Calculated properties

r2SCAN+rVV10 predicts that P substituting for C (P_C) in HfZr2CN2 (P-3m1, trigonal) (1 out of 4) has a density of states within about 0.4 eV of the Fermi level of 0.289 states/eV per atom.

r²SCAN gives Zr substituting for Hf in HfTi3N4 (R-3m) (1 in 4) a density of states within about 0.4 eV of the Fermi level of 0.373 states/eV per atom.

LDA gives N substituting for C (site 5 of 5) in MoSi4C5 (P3m1) (20% N) a density of states within about 0.4 eV of the Fermi level of 0.311 states/eV per atom.

Measurements on NaFe4Sb12 (Im-3) find an ordered moment of 0.6 μB (filled skutterudite, powder, for Fe, 2 K, neutron diffraction). optB86b-vdW gives filled skutterudite NaFe4Sb12 a density of states within about 0.4 eV of the Fermi level of 0.727 states/eV per atom, a spin polarisation near the Fermi level of -55.22 % and a largest spin moment on one atom of 0.750 μB.

rev-vdW-DF2 predicts that CrTaSe4 (P-6m2, hexagonal) (remark: doubtful) has a density of states within about 0.4 eV of the Fermi level of 0.481 states/eV per atom.

PBEsol gives a neutral Ti-site vacancy (V_Ti) in MAX-phase Ti2AlN (cell size N_atoms = 32) a density of states within about 0.4 eV of the Fermi level of 0.445 states/eV per atom.

WC gives TaNb3N4 (P-6m2) a density of states within about 0.4 eV of the Fermi level of 0.201 states/eV per atom.

r²SCAN gives the neutral B interstitial (B_i) in simple cubic Ge (cell size N_atoms = 32) a density of states within about 0.4 eV of the Fermi level of 0.418 states/eV per atom.